Q: What does GFN1-xTB (tight binding) give for 2H-Si0.5Ge0.5 (+3% (0001) biaxial strain)?
A: The volume is 24.2 Å³/atom.

Task: estimate the EAM (force field) result for MoCo2Al (Fm-3m) (+1.5% uniaxial strain along [001]).
Answer: volume 13.7 Å³/atom

Task: estimate the DFT (PBEsol) result for O4PaY (I41/amd, No. 141) (+3% (001) biaxial strain).
Answer: volume 13.2 Å³/atom

Task: estimate the DFT-LDA result for CdMgSSe (P3m1).
Answer: volume 25.1 Å³/atom